We ran DFT-PBEsol on calcium- and titanium-codoped wurtzite AlN, with 4.17% and 4.17% of cation sites occupied, respectively (zero external stress, single Al₄₄Ca₂Ti₂N₄₈ SQS cell, concerted ferroelectric switching via layered hexagonal geometry) (remark: the same calculation in r2SCAN+rVV10 missed its lab check; real films switch at far lower fields) and found that its intrinsic coercive field for forward switching, from the steepest slope of the energy path is 23.5 MV/cm and its backward-switching intrinsic Ec, from the steepest gradient of the energy–polarization path is 23.4 MV/cm.

When polar orthorhombic HfO₂ with Si substituting for 6.25% of the cations ((001)-oriented film at -1% epitaxial strain, biaxial, one Hf₃₀Si₂O₆₄ special quasirandom structure, uniform switching through the t-phase) is calculated with DFT-PBEsol (remark: the same calculation in r2SCAN+rVV10 missed its lab check; the tetragonal structure is distorted; real films switch at far lower fields), the intrinsic coercive field for forward switching, from the steepest slope of the energy path is 13.2 MV/cm and the backward-switching intrinsic Ec, from the steepest gradient of the energy–polarization path is 17.1 MV/cm.

When polar orthorhombic (Pca21) HfO2 ((001) film at +2% biaxial strain, uniform polarization reversal with oxygen crossing the cation planes, through Pbcm) is calculated with DFT (LDA) (remark: the same calculation in r2SCAN+rVV10 missed its lab check; real films switch at far lower fields), the intrinsic coercive field for forward switching, from the steepest slope of the energy path is 16.9 MV/cm and the backward-switching intrinsic Ec, from the steepest gradient of the energy–polarization path is 16.9 MV/cm.

When Pca2₁ Hf₀.₅Zr₀.₅O₂ with 6.25% Ga on cation sites, compensated by vacancies on 1.56% of O sites ((111)-oriented film at 0% epitaxial strain, biaxial, one Hf₁₅Zr₁₅Ga₂O₆₃ special quasirandom structure, uniform switching through the t-phase) is calculated with DFT (LDA) (remark: the same calculation in r2SCAN+rVV10 missed its lab check; the tetragonal structure is distorted; real films switch at far lower fields), the intrinsic coercive field for forward switching, from the steepest slope of the energy path is 7.8 MV/cm and the backward-switching intrinsic Ec, from the steepest gradient of the energy–polarization path is 4.6 MV/cm.

We ran DFT-PBEsol on wurtzite Al₀.₆₇Sc₀.₃₃N carrying Mg on the cation sublattice at 4.17% site occupancy and O on the anion sublattice at 4.17% site occupancy (zero external stress, single Al₃₀Sc₁₆Mg₂N₄₆O₂ SQS cell, concerted ferroelectric switching via layered hexagonal geometry) (remark: the same calculation in r2SCAN+rVV10 missed its lab check; real films switch at far lower fields) and found that its intrinsic coercive field for forward switching, from the steepest slope of the energy path is 7.0 MV/cm and its backward-switching intrinsic Ec, from the steepest gradient of the energy–polarization path is 7.1 MV/cm.

When ferroelectric orthorhombic (Pca2_1) Hf₀.₅Zr₀.₅O₂ with 1.56% uncompensated oxygen vacancies (per O site) ((001) film with εxx = εyy = -2% in the film plane, one Hf₁₆Zr₁₆O₆₃ SQS supercell, homogeneous reversal, former spacer layers carrying the polarization afterwards and former polar layers acting as spacers) is calculated with DFT-PBEsol (remark: the same calculation in r2SCAN+rVV10 missed its lab check; real films switch at far lower fields), the intrinsic coercive field for forward switching, from the steepest slope of the energy path is 14.7 MV/cm and the backward-switching intrinsic Ec, from the steepest gradient of the energy–polarization path is 12.6 MV/cm.

We ran DFT (r2SCAN) on polar orthorhombic (Pca21) HfO2 with La on 12.5% of the cation sites and Mo on 6.25% of the cation sites (stress-free, one quasi-random Hf26La4Mo2O64 cell, uniform polarization reversal with the polar and spacer layers swapping roles) (remark: the same calculation in r2SCAN+rVV10 missed its lab check; real films switch at far lower fields) and found that its intrinsic coercive field for forward switching, from the steepest slope of the energy path is 10.4 MV/cm and its backward-switching intrinsic Ec, from the steepest gradient of the energy–polarization path is 16.4 MV/cm.

When Pca2₁ HfO₂ with 3.12% Mg on cation sites, compensated by vacancies on 1.56% of O sites ((111)-oriented film at 0% epitaxial strain, biaxial, one Hf₃₁MgO₆₃ special quasirandom structure, uniform switching through the t-phase) is calculated with DFT-PBEsol (remark: the same calculation in r2SCAN+rVV10 missed its lab check; the tetragonal structure is distorted; real films switch at far lower fields), the intrinsic coercive field for forward switching, from the steepest slope of the energy path is 16.3 MV/cm and the backward-switching intrinsic Ec, from the steepest gradient of the energy–polarization path is 15.5 MV/cm.

When Pca2₁ HfO₂ with 6.25% B on cation sites, compensated by vacancies on 1.56% of O sites (fully relaxed, one Hf₃₀B₂O₆₃ SQS, uniform shift-across (SA) switching path through Pbcm, O passing through the cation planes) is calculated with DFT-PBEsol (remark: the same calculation in r2SCAN+rVV10 missed its lab check; real films switch at far lower fields), the intrinsic coercive field for forward switching, from the steepest slope of the energy path is 39.0 MV/cm and the backward-switching intrinsic Ec, from the steepest gradient of the energy–polarization path is 24.9 MV/cm.

When Ge-doped polar orthorhombic (Pca2_1) ZrO₂ with Ge on 6.25% of the cation sites and uncompensated vacancies on 1.56% of the O sites (stress-free, one SQS (Zr₃₀Ge₂O₆₃), homogeneous switching, polar layers become spacers and spacers become polar) is calculated with r²SCAN+rVV10 (remark: this method missed its lab check; real films switch at far lower fields), the intrinsic coercive field for forward switching, from the steepest slope of the energy path is 10.2 MV/cm and the backward-switching intrinsic Ec, from the steepest gradient of the energy–polarization path is 4.8 MV/cm.

We ran DFT (LDA) on polar orthorhombic HfO₂ with Ti substituting for 25% of the cations (stress-free, one SQS (Hf₂₄Ti₈O₆₄), homogeneous switching, polar layers become spacers and spacers become polar) (remark: the same calculation in r2SCAN+rVV10 missed its lab check; real films switch at far lower fields) and found that its intrinsic coercive field for forward switching, from the steepest slope of the energy path is 10.2 MV/cm and its backward-switching intrinsic Ec, from the steepest gradient of the energy–polarization path is 11.1 MV/cm.

When Pca2₁ Hf₀.₅Zr₀.₅O₂ with 3.12% Ca on cation sites, compensated by vacancies on 1.56% of O sites (stress-free, one Zr₁₆Hf₁₅CaO₆₃ SQS, homogeneous ferroelectric reversal along the tetragonal-mediated path) is calculated with DFT-PBEsol (remark: the same calculation in r2SCAN+rVV10 missed its lab check; real films switch at far lower fields), the intrinsic coercive field for forward switching, from the steepest slope of the energy path is 9.9 MV/cm and the backward-switching intrinsic Ec, from the steepest gradient of the energy–polarization path is 8.8 MV/cm.

When Pca2₁ HfO₂ with 12.5% In on cation sites, compensated by vacancies on 3.12% of O sites (stress-free, one SQS (Hf₂₈In₄O₆₂), homogeneous switching, polar layers become spacers and spacers become polar) is calculated with r²SCAN+rVV10 (remark: this method missed its lab check; real films switch at far lower fields), the intrinsic coercive field for forward switching, from the steepest slope of the energy path is 12.1 MV/cm and the backward-switching intrinsic Ec, from the steepest gradient of the energy–polarization path is 15.3 MV/cm.

We ran DFT (LDA) on Pca2₁ HfO₂ with 18.8% Sb on cation sites, compensated by vacancies on 4.69% of O sites (fully relaxed, one Hf₂₆Sb₆O₆₁ SQS, uniform shift-across (SA) switching path through Pbcm, O passing through the cation planes) (remark: the same calculation in r2SCAN+rVV10 missed its lab check; real films switch at far lower fields) and found that its intrinsic coercive field for forward switching, from the steepest slope of the energy path is 18.2 MV/cm and its backward-switching intrinsic Ec, from the steepest gradient of the energy–polarization path is 13.5 MV/cm.

We ran DFT (LDA) on orthorhombic Pca2_1 HfO₂:Zr with Zr on 25% of cation sites and the dopants put into adjacent cation planes in turn, the planes normal to the polar phase's c axis (uniform switching with interconversion of polar and spacer layers, Hf₂₄Zr₈O₆₄ supercell, no external stress) (remark: the same calculation in r2SCAN+rVV10 missed its lab check; another path to the same state is lower; real films switch at far lower fields) and found that its intrinsic coercive field for forward switching, from the steepest slope of the energy path is 22.0 MV/cm and its backward-switching intrinsic Ec, from the steepest gradient of the energy–polarization path is 22.0 MV/cm.

When polar orthorhombic (Pca21) Hf0.5Zr0.5O2 with Y on 6.25% of the cation sites, Sc on 6.25% of the cation sites and compensating vacancies on 3.12% of the O sites (stress-free, one quasi-random Hf14Zr14Y2Sc2O62 cell, uniform polarization reversal with oxygen crossing the cation planes, through Pbcm) is calculated with DFT (r2SCAN) (remark: the same calculation in r2SCAN+rVV10 missed its lab check; the polar phase is strongly distorted; real films switch at far lower fields), the intrinsic coercive field for forward switching, from the steepest slope of the energy path is 24.6 MV/cm and the backward-switching intrinsic Ec, from the steepest gradient of the energy–polarization path is 24.3 MV/cm.

When HfO₂ (polar orthorhombic, Pca2_1) co-doped with Y on 3.12% and Sc on 3.12% of cation sites, with charge-compensating vacancies on 1.56% of the O sublattice (stress-free, one SQS (Hf₃₀YScO₆₃), homogeneous switching, polar layers become spacers and spacers become polar) is calculated with DFT (r2SCAN) (remark: the same calculation in r2SCAN+rVV10 missed its lab check; another path to the same state is lower; real films switch at far lower fields), the intrinsic coercive field for forward switching, from the steepest slope of the energy path is 16.9 MV/cm and the backward-switching intrinsic Ec, from the steepest gradient of the energy–polarization path is 12.0 MV/cm.

We ran DFT (LDA) on wurtzite AlN doped with 41.7% Y on the cation sites (zero external stress, single Al₂₈Y₂₀N₄₈ SQS cell, concerted ferroelectric switching via layered hexagonal geometry) (remark: the same calculation in r2SCAN+rVV10 missed its lab check; real films switch at far lower fields) and found that its intrinsic coercive field for forward switching, from the steepest slope of the energy path is 12.8 MV/cm and its backward-switching intrinsic Ec, from the steepest gradient of the energy–polarization path is 15.8 MV/cm.

When polar orthorhombic (Pca21) Hf0.5Zr0.5O2 with Lu on 12.5% of the cation sites and compensating vacancies on 3.12% of the O sites (stress-free, one quasi-random Hf14Zr14Lu4O62 cell, uniform polarization reversal with the polar and spacer layers swapping roles) is calculated with r²SCAN+rVV10 (remark: this method missed its lab check; real films switch at far lower fields), the intrinsic coercive field for forward switching, from the steepest slope of the energy path is 6.5 MV/cm and the backward-switching intrinsic Ec, from the steepest gradient of the energy–polarization path is 2.7 MV/cm.

When Pca2₁ Hf₀.₅Zr₀.₅O₂ with 6.25% Gd on cation sites, compensated by vacancies on 1.56% of O sites ((001)-oriented film at -3% epitaxial strain, biaxial, one Hf₁₅Zr₁₅Gd₂O₆₃ special quasirandom structure, uniform switching through the t-phase) is calculated with r²SCAN+rVV10 (remark: this method missed its lab check; real films switch at far lower fields), the intrinsic coercive field for forward switching, from the steepest slope of the energy path is 11.3 MV/cm and the backward-switching intrinsic Ec, from the steepest gradient of the energy–polarization path is 7.4 MV/cm.

When wurtzite AlN with Gd on 33.3% of the cation sites ((0001) film at -1% biaxial strain, one quasi-random Al32Gd16N48 cell, uniform polarization reversal through the layered hexagonal structure) is calculated with DFT (r2SCAN) (remark: the same calculation in r2SCAN+rVV10 missed its lab check; real films switch at far lower fields), the intrinsic coercive field for forward switching, from the steepest slope of the energy path is 37.5 MV/cm and the backward-switching intrinsic Ec, from the steepest gradient of the energy–polarization path is 37.7 MV/cm.

When polar o-Hf₀.₅Zr₀.₅O₂ (Pca2_1) with a cation sublattice that is 12.5% W and 6.25% vacant, the vacancies compensating the W (stress-free, one Zr₁₄Hf₁₂W₄O₆₄ SQS, homogeneous ferroelectric reversal along the tetragonal-mediated path) is calculated with r²SCAN+rVV10 (remark: this method missed its lab check; the polar phase is strongly distorted; the tetragonal structure is distorted; real films switch at far lower fields), the intrinsic coercive field for forward switching, from the steepest slope of the energy path is 28.9 MV/cm and the backward-switching intrinsic Ec, from the steepest gradient of the energy–polarization path is 28.7 MV/cm.

When Nb- and N-doped o-ZrO₂ (Pca2₁), Nb on 3.12% of cation sites and N on 1.56% of anion sites (fully relaxed, one Zr₃₁NbO₆₃N SQS, uniform shift-across (SA) switching path through Pbcm, O passing through the cation planes) is calculated with r²SCAN+rVV10 (remark: this method missed its lab check; real films switch at far lower fields), the intrinsic coercive field for forward switching, from the steepest slope of the energy path is 13.7 MV/cm and the backward-switching intrinsic Ec, from the steepest gradient of the energy–polarization path is 13.3 MV/cm.

We ran r²SCAN+rVV10 on zinc- and zirconium-codoped wurtzite GaN, with 4.17% and 4.17% of cation sites occupied, respectively (zero external stress, single Ga₄₄Zn₂Zr₂N₄₈ SQS cell, concerted ferroelectric switching via layered hexagonal geometry) (remark: this method missed its lab check; real films switch at far lower fields) and found that its intrinsic coercive field for forward switching, from the steepest slope of the energy path is 35.9 MV/cm and its backward-switching intrinsic Ec, from the steepest gradient of the energy–polarization path is 35.3 MV/cm.

When Pca2₁ Hf₀.₅Zr₀.₅O₂ with Sc on 12.5% and Nb on 12.5% of the cation sites (fully relaxed, one Hf₁₂Zr₁₂Sc₄Nb₄O₆₄ SQS, uniform shift-across (SA) switching path through Pbcm, O passing through the cation planes) is calculated with DFT (LDA) (remark: the same calculation in r2SCAN+rVV10 missed its lab check; real films switch at far lower fields), the intrinsic coercive field for forward switching, from the steepest slope of the energy path is 16.7 MV/cm and the backward-switching intrinsic Ec, from the steepest gradient of the energy–polarization path is 16.2 MV/cm.

We ran DFT-PBEsol on Pca2₁ HfO₂ with In on 12.5% and Ta on 12.5% of the cation sites (stress-free, one SQS (Hf₂₄In₄Ta₄O₆₄), homogeneous switching, polar layers become spacers and spacers become polar) (remark: the same calculation in r2SCAN+rVV10 missed its lab check; real films switch at far lower fields) and found that its intrinsic coercive field for forward switching, from the steepest slope of the energy path is 14.9 MV/cm and its backward-switching intrinsic Ec, from the steepest gradient of the energy–polarization path is 14.0 MV/cm.

We ran r²SCAN+rVV10 on Pca2₁ Hf₀.₅Zr₀.₅O₂ with 3.12% Mg on cation sites, compensated by vacancies on 1.56% of O sites ((001)-oriented film at 0% epitaxial strain, biaxial, one Zr₁₆Hf₁₅MgO₆₃ special quasirandom structure, uniform switching through the Pbcm phase, oxygen ions passing through the cation planes) (remark: this method missed its lab check; real films switch at far lower fields) and found that its intrinsic coercive field for forward switching, from the steepest slope of the energy path is 15.7 MV/cm and its backward-switching intrinsic Ec, from the steepest gradient of the energy–polarization path is 15.7 MV/cm.

When Hf₀.₅Zr₀.₅O₂ (polar orthorhombic, Pca2_1) co-doped with La on 3.12% and Al on 3.12% of cation sites, with charge-compensating vacancies on 1.56% of the O sublattice (fully relaxed, one Hf₁₅Zr₁₅LaAlO₆₃ SQS, uniform shift-across (SA) switching path through Pbcm, O passing through the cation planes) is calculated with DFT (LDA) (remark: the same calculation in r2SCAN+rVV10 missed its lab check; real films switch at far lower fields), the intrinsic coercive field for forward switching, from the steepest slope of the energy path is 17.8 MV/cm and the backward-switching intrinsic Ec, from the steepest gradient of the energy–polarization path is 15.5 MV/cm.

We ran DFT-PBEsol on magnesium- and tantalum-codoped wurtzite AlN, with 4.17% and 2.08% of cation sites occupied, respectively (zero external stress, single Al₄₅Mg₂TaN₄₈ SQS cell, concerted ferroelectric switching via layered hexagonal geometry) (remark: the same calculation in r2SCAN+rVV10 missed its lab check; real films switch at far lower fields) and found that its intrinsic coercive field for forward switching, from the steepest slope of the energy path is 23.7 MV/cm and its backward-switching intrinsic Ec, from the steepest gradient of the energy–polarization path is 23.8 MV/cm.

When wurtzite GaN carrying Zn on the cation sublattice at 8.33% site occupancy and O on the anion sublattice at 8.33% site occupancy (zero external stress, single Ga₄₄Zn₄N₄₄O₄ SQS cell, concerted ferroelectric switching via layered hexagonal geometry) is calculated with DFT (LDA) (remark: the same calculation in r2SCAN+rVV10 missed its lab check; real films switch at far lower fields), the intrinsic coercive field for forward switching, from the steepest slope of the energy path is 39.2 MV/cm and the backward-switching intrinsic Ec, from the steepest gradient of the energy–polarization path is 39.3 MV/cm.

When polar orthorhombic (Pca21) Hf0.5Zr0.5O2 with Y on 6.25% of the cation sites and compensating vacancies on 1.56% of the O sites ((111) film at +2% biaxial strain, one quasi-random Hf15Zr15Y2O63 cell, uniform polarization reversal with oxygen crossing the cation planes, through Pbcm) is calculated with DFT (LDA) (remark: the same calculation in r2SCAN+rVV10 missed its lab check; real films switch at far lower fields), the intrinsic coercive field for forward switching, from the steepest slope of the energy path is 20.0 MV/cm and the backward-switching intrinsic Ec, from the steepest gradient of the energy–polarization path is 18.5 MV/cm.

We ran r²SCAN+rVV10 on wurtzite AlN doped with 16.7% Y on the cation sites (zero external stress, single Al₄₀Y₈N₄₈ SQS cell, concerted ferroelectric switching via layered hexagonal geometry) (remark: this method missed its lab check; real films switch at far lower fields) and found that its intrinsic coercive field for forward switching, from the steepest slope of the energy path is 27.5 MV/cm and its backward-switching intrinsic Ec, from the steepest gradient of the energy–polarization path is 27.2 MV/cm.